The complex formed by a N substitutional on O and an Al substitutional on Sc in cubic Sc₂O₃ (space group Ia-3) was studied in HSE06, where its binding energy (positive if they attract) (Al_Sc(0) + N_O(+4) → Al_Sc–N_O(+4)) equals 0.87 eV, its binding energy (positive if they attract) (Al_Sc(0) + N_O(+2) → Al_Sc–N_O(+2)) equals 0.65 eV, its binding energy (positive if they attract) (Al_Sc(0) + N_O(0) → Al_Sc–N_O(0)) equals 0.14 eV and its binding energy (positive if they attract) (Al_Sc(0) + N_O(-1) → Al_Sc–N_O(-1)) equals -0.11 eV.

AlPt₂Ti₂Sb(101) surface (space group I-42d) (TiSb termination above Pt, from the bulk band edges) was studied in HSE06, where its ionization energy equals 4.72 eV.

Within r2SCAN, a neutral Mg vacancy in Cu2MgSiSe4 (space group Pmn21) (Mg-rich) is found to have a formation energy of 2.86 eV.

Within r²SCAN with HSE06 band edges, In on Zn's site in 15R-ZnS (space group R3m) (site 3a at 0 0 0.4, in the growth that favours it most) is found to have a formation energy with Fermi level at valence band top (charge +1) of -1.49 eV and a formation energy with Fermi level at valence band top (charge -1) of 4.61 eV.

Cu diffusion via vacancies in CuSrSbOSe₂ (space group P2₁/m) (ion charge: 1, path: the easiest) was studied in HSE06 on a learned potential's paths, where its migration barrier equals 0.34 eV.

Vacancy-mediated S diffusion on the As sublattice in zinc-blende AlAs (2+ charge state) was studied in RPA+ on HSE06's orbitals (remark: The guest and the vacancy have formal charges of one sign, so they may repel, and be kept together only by the definition; this method missed its lab check), where its migration barrier (in all three dimensions) equals 2.44 eV.

Bi₂Sr₃O(021) surface (space group Cmcm) (O termination above Sr) was studied in r²SCAN+rVV10, where its outer atoms move out from slab middle (O) equals -0.24 Å.

A neutral vacancy on the Be sublattice in Be₂Ge₂As₃P (space group C2) (in the beryllium-rich limit) was studied in r2SCAN, where its formation energy equals 2.81 eV.

Within r2SCAN, Cu₂SrO₄(101) surface (space group I4₁/a) (a half-occupied layer of Cu termination above Sr) is found to have an outer atoms move out from slab middle (Cu) of -0.48 Å.

BeO(0001) surface (space group P6₃/m) (BeO termination above BeO) was studied in r2SCAN, where its theoretical gap at face equals 6.65 eV.

The (001) surface of TaVO4 (space group P21/c) (ending in 2 O over TaV) was studied in r²SCAN+U, where its tensile surface stress averaged over directions equals 1.1 N/m.

Within PBE0, the complex formed by a vacancy on the O sublattice and a N substitutional on O in rutile SnO₂ (space group P4₂/mnm) is found to have a transition level above valence band (+2/+1) of 1.77 eV.